DFT results

- MgRu₂Si₂ in #127: r2SCAN CIELAB lightness L* 75, CIELAB a* -2, CIE 1976 b* coordinate 2, C* 3
- ordered Mg₀.₉₃₇₅Zn₀.₀₆₂₅O in #123: r2SCAN mean net atomic charge of Mg from Bader analysis 1.74 e, mean net atomic charge of Zn from Bader analysis 1.30 e, mean net atomic charge of O from Bader analysis -1.72 e
- Mg5Ni4Ag in P4/mmm: r2SCAN Ni 3d partial density of states at the Fermi level per eV per Ni atom 0.35, Ag 4d partial density of states at the Fermi level per eV per Ag atom 0.027
- Na₃BaSr₂BiSb₂ in #38: r2SCAN+rVV10 electric field gradient (EFG) V_zz at antimony nuclei 2.59 ×10²¹ V/m², asymmetry parameter of the electric field gradient at Sb 0.46, magnitude of the Sb quadrupole coupling constant 34.0 MHz, Sb NQR frequency ν_NQR (highest line) 9.83 MHz